{"compound": "β-Si₃N₄(0001) slab terminated by 6.0 NH₂ and 6.0 NH per square nanometer of surface", "system": "Si atom (in Cl4Si2; bonded to Cl and Si, and to 2 N of the surface) of the adsorbed product of the step N-H* + N-Si(SiCl3)Cl2* → (N)2Si(SiCl3)Cl* + HCl (earlier: Si2Cl6 binds at N-H and loses Cl as HCl; SiCl3 = trichlorosilyl), coverage 0.67 per nm²", "method": "PBEsol ΔSCF on r2SCAN+rVV10 geometries", "remark": "its lab check passed, but had no case like this; the product may have lower forms", "core-level Si 2p3/2 binding energy (from the vacuum level of the adsorbate-free surface, calibrated to one measured line) [eV]": 104.90, "core-level Si 2p3/2 binding-energy shift (relative to the substrate's own line) [eV]": 0.35}
{"compound": "methylated amorphous SiO2 (a model of SiOCH), with 2.8 Si-CH3 and 1.4 OH per nm²", "system": "inhibitor layer of ethanol (bound by EtOH → C2H5O* + H*, opening a bond of the surface), 1.45 nm² cell", "method": "ωB97M-V//r2SCAN+rVV10", "remark": "r2SCAN+rVV10 missed its lab check on layers' densities and losses; one patch of a glass that a learned potential made; sensitive to the site; the slab may have a lower form; this layer may not form", "saturation coverage (until sites run out or further molecules gain over 0.8 eV less than the first) [molecules per nm²]": 3.4}
{"compound": "amorphous InGaZnO4 of low density (4.75 g/cm³)", "system": "In atom (bonded to 5 O; 2.51 Å from the defect) at interstitial H (charge -1; as a hydroxyl; nearest metals In at 2.5 Å, Zn at 2.5 Å, In at 2.8 Å, Ga at 2.9 Å and In at 3.0 Å)", "method": "LAK on r2SCAN geometries", "remark": "such values missed their lab check, which had only other elements; a learned potential made the glass; metals trap two of the electrons, and in HSE06 such forms are almost never as stable as charge +1", "quadrupole coupling C_Q of ¹¹⁵In [MHz]": 185}
{"compound": "clean Ru(0001)", "system": "HfCl4 adsorbed on a full inhibitor layer of ethanol (bound by EtOH → C2H5O* + ½ H2; 5.7 per nm²), less one molecule per cell,, 1.57 nm² cell", "method": "r2SCAN+rVV10", "remark": "not checked against measurements; the inhibitors move aside, over an unknown barrier", "molecular adsorption energy (negative if bound) [eV]": -2.72}
{"compound": "Si(CH3)3(N(C(CH3)(NCH(CH3)2))(CH(CH3)2)) adsorbed on Cu(111)", "method": "RPBE//rev-vdW-DF2", "remark": "the same calculation in rev-vdW-DF2 missed its lab check", "adsorption energy (negative if bound) [eV]": 0.59, "formation energy (against CH4(g), NH3(g), SiH4(g) and H2(g)) [eV]": 10.25}
{"compound": "junction formed by inserting 7 atomic layers of hexagonal close-packed titanium (0001) between two (110) faces of body-centered cubic molybdenum", "system": "listed from the bottom up, matched at 15:14:15 surface cells, strained by up to 0.9%, close-packed rows parallel", "method": "RPBE", "remark": "the same calculation in r2SCAN missed its lab check; an idealized interface", "work of adhesion (between the Ti and the upper Mo) [J/m²]": 4.27}
{"compound": "the gas-phase reaction SiMe3(OSiH3) → SiMe3 + OSiH3", "method": "CCSD(T)//PBE0-D3(BJ)", "remark": "not checked against measurements", "bond dissociation enthalpy at 298 K [kJ/mol]": 574.6}
{"compound": "thermal-mode ALD Mo on Mo(110) (precursor: MoF₅, co-reactant: CH₃CH(CH₃)OH)", "system": "doses: 10 Pa for 2 s then 100 Pa for 10 s, with 5 s purges", "method": "a mean-field microkinetic model on RPBE//rev-vdW-DF2 (worse than guessing on published processes)", "remark": "this model missed its lab check; no growth of Mo; that may be false, as this functional puts deposition too far uphill", "net Mo growth per cycle (100 °C) [atoms/nm²]": 0.00, "net Mo growth per cycle (200 °C) [atoms/nm²]": 0.00, "net Mo growth per cycle (300 °C) [atoms/nm²]": 0.00}
{"compound": "clean Ge(001)-2×1", "system": "reaction AsH3(g) → AsH2* + H* (dissociative adsorption; AsH2 goes to the Ge atom and H to the Sn atom) at neighbouring atoms of two dimers in one row (bare Ge and bare Sn), 2.56 nm² cell", "method": "RPBE//r2SCAN+rVV10", "remark": "not checked against measurements; the adsorbed state is at another site", "adsorption energy before reaction (negative if bound) [eV]": -0.22}
{"compound": "structurally rearranged OH-functionalized amorphous Al₂O₃ surface following OH-to-Cl ligand exchange at 5.4 nm⁻²", "system": "1.11 nm² cell", "method": "HSE06//r2SCAN+rVV10", "remark": "a rebuilt layer, which a real surface needn't reach; one patch of a glass that a learned potential made", "highest occupied level of the slab's upper half (relative to vacuum) [eV]": -8.68, "lowest unoccupied level of the slab's upper half (relative to vacuum) [eV]": -3.34}
{"compound": "silicon (Si)", "system": "Mn_Si defect, charge +1, spin 1, about Td symmetry, nucleus: Si with 4 Si at 2.35 to 2.36 Å, 3.88 Å from the atom with the most spin, mean of 12 alike", "method": "HSE06 hybrid DFT", "remark": "may be spin-contaminated", "net spin on the atom (in its Voronoi cell) [electrons]": -0.018, "net s spin on the atom (in its PAW sphere) [electrons]": 0.001, "net p spin on the atom (in its PAW sphere) [electrons]": -0.006, "net d spin on the atom (in its PAW sphere) [electrons]": -0.002}
{"compound": "the CsCl-type RuAl(110) / about 10 Å of melt-quenched Ta3SiN2 / CsCl-type RuAl(110) junction", "system": "the lowest in energy of 3 small samples, listed from the bottom up, close-packed rows parallel", "method": "r2SCAN meta-GGA", "remark": "a learned potential made the glass", "mean Bader charge of the interlayer's Ta atoms [e]": 1.43, "mean Bader charge of the interlayer's Si atoms [e]": -0.44, "mean Bader charge of the interlayer's N atoms [e]": -1.72}
{"compound": "diamond (carbon)", "system": "Bi_C defect, charge +1", "method": "DFT (PBEsol)", "remark": "from a small supercell, whose images affect the defect strongly", "on-site force constant of Bi (in any direction) [eV/Å²]": 55.3}
{"compound": "near-interface Ti_In plus H in an a-HfO₂/a-In₂O₃ stack", "system": "3.0 Å into the amorphous In2O3 from interface 1", "method": "HSE06 hybrid DFT", "remark": "one site in one model; not checked against measurements", "binding energy (positive if bound) relative to a free H atom (charge +2 before and after) [eV]": 4.79, "binding energy (positive if bound) relative to a free H atom (Fermi level at the VBM of amorphous In2O3) [eV]": 5.45, "binding energy (positive if bound) relative to a free H atom (Fermi level at mid-gap of amorphous In2O3) [eV]": 4.43, "binding energy (positive if bound) relative to a free H atom (Fermi level at the CBM of amorphous In2O3) [eV]": 3.67}
{"compound": "atomic Cl adsorbed on Pt(111), with a quarter layer of O in fcc hollows (2×2)", "system": "coverage 0.94 per nm²", "method": "rev-vdW-DF2", "remark": "not checked against measurements", "adsorption energy (negative if bound) [eV]": -2.58, "adsorption energy (against half a free Cl2 molecule) [eV]": -1.16}
{"compound": "reaction 1/4 Mo(s) + MoO2F2(g) → 3/4 MoO2(s) + 1/2 MoOF4(g)", "method": "RPBE//rev-vdW-DF2", "remark": "this method missed its lab check, putting depositions too far uphill", "electronic reaction energy [eV]": -0.26, "reaction free energy with each gas at 1 bar (200 °C) [eV]": 0.34, "reaction free energy with each gas at 1 bar (300 °C) [eV]": 0.46, "reaction free energy with each gas at 1 bar (400 °C) [eV]": 0.58}
{"compound": "gallium nitride (GaN)", "system": "Er_Ga defect, with chemical potentials relative to the elements of 0 eV for Er and 0 eV for Ga", "method": "r2SCAN with HSE06 band edges", "remark": "the guest's 4f shell is frozen; not checked against measurements", "formation energy with Fermi level at valence band top (charge 0) [eV]": -1.06, "formation energy with Fermi level in mid gap [eV]": -1.06}
{"compound": "(100) ScF₃ at the fivefold site", "system": "reaction Sc(OCH3)* + F* + CH3OH(g) → Sc(OCH3)2* + HF(g) at a top Sc atom (originally bonded to 5 F), 1.62 nm² cell", "method": "r2SCAN+rVV10", "remark": "not checked against measurements", "reaction energy of the ligand's uptake [eV]": 0.54}
{"compound": "surface reaction AlCl₂_ads → AlCl_ads + Cl_ads on single-crystal Rh(211)", "method": "r2SCAN+rVV10//rev-vdW-DF2", "remark": "this method puts whole depositions too far uphill; the slab's lower magnetic state isn't used", "reaction energy (each species adsorbed separately) [eV]": -0.34}
{"compound": "clean W(110)", "system": "reaction Mo(CO)6 → Mo(CO)5* + CO* at a full inhibitor layer of trimethylamine (bound by NMe3 → C3H8N* + ½ H2; 3.4 per nm²), less one molecule per cell,, 1.48 nm² cell, gas at 10 Pa", "method": "transition-state theory on rev-vdW-DF2//r2SCAN+rVV10", "remark": "not checked against measurements; an upper limit; the inhibitors move aside, over an unknown barrier; with estimated vibrations", "log10 of the reaction probability per collision (250 °C)": 0.0}
{"compound": "gaseous SiCl3OOH", "method": "ωB97X-D3(BJ)", "dipole moment [D]": 1.54}
{"compound": "monoclinic hafnium oxide", "space_group": "P2₁/c", "system": "Te_O defect, on the O site with 3 Hf neighbours at a mean 2.08 Å, net spin 0 μB at charge 0 and 1 μB at charge -1", "method": "HISS", "remark": "such values missed their lab check", "vertical photoionization energy (electron release from charge -1) [eV]": 1.49}
{"compound": "zinc-blende Si₀.₅Ge₀.₅", "space_group": "F-43m", "system": "Bᵢ defect, an ordered alloy, charge 0, spin 1/2, about Cs symmetry, nucleus: Si with 4 Ge at 2.32 to 2.41 Å, 2.32 Å from the atom with the most spin, mean of 2 alike", "method": "DD-PBE0 on HSE06 geometries", "remark": "this charge is never the stable one", "net spin on the atom (in its Voronoi cell) [electrons]": 0.036}
{"compound": "aqueous cleavage of the Si-H bond of Si(OSiH3)(SiH3)2-H (a cluster model of silicon's native oxide) by water", "system": "3 further explicit waters, in pure water, associative path", "method": "LC-ωPBE-D3(BJ)/SMD//B3LYP-D4", "remark": "this method missed its lab check; the change with temperature is unreliable", "log10 of the Eyring rate per bond in s⁻¹ (80 °C, in pure water)": -2.4, "log10 of the Eyring rate per bond in s⁻¹ (160 °C, in pure water)": -1.1}